BeNa2F4 (R-3, no. 148)
functional: r²SCAN+rVV10
crystal density: 2.50 g/cc
formation energy ΔEcp relative to the most competing phases: 35 meV atom⁻¹
atomization energy per atom: 4.62 eV/atom
measured: BeNa2F4 (orthorhombic S1_2, Pnma): density = 2.475 g/cm³